Simulation summary

HSE06 hybrid DFT predicts that Sr2CeO4 (Pbam, no. 55) has a theoretical bandgap energy of 4.19 eV.
r²SCAN with independent particles and r²SCANh's gap, where absorption reaches 1 per μm predicts that RbLuZnSe3 (Cmcm) (gap: own, wavelength: 589, thickness: 500) has an E(α = 1 μm⁻¹) of 3.38 eV.
r²SCAN+rVV10, from the Fermi surface predicts that InSn2S4 (R-3m, no. 166) has an average plasma frequency of 2.85 eV.
r2SCAN meta-GGA predicts that Cu4Au3Al2 (P-1, no. 2) has a volumetric mass density of 11.75 g/cm^3, an energy relative to competing phases of 25 meV atom⁻¹, an atomization energy per atom of 3.87 eV per atom and a DOS(E_F) of 0.29 per eV per atom.
rev-vdW-DF2 gives Bi2SnTe4 (R-3m, no. 166) a magnetization M of 0.00 μ_B/atom.
DFT (PBEsol) predicts that a (103)-oriented Hf4RhHg surface (P4/mmm, no. 123) has a vacuum work function of 4.25 eV.
r2SCAN meta-GGA predicts that the (11-20) surface of Ti5Sn2 (R-3m) has a vacuum work function of 4.17 eV.
strained cells' stresses (r²SCAN+rVV10) predicts that CuCdGaS3 (Cm, no. 8) has a longitudinal modulus used as AMSET input of 114 GPa.